Calculated properties

PdAuAg6 (No. 123), Pd_{Au}⁰, 32-atom cell, chemical potentials of the pure elements by r2SCAN → formation energy -0.1 eV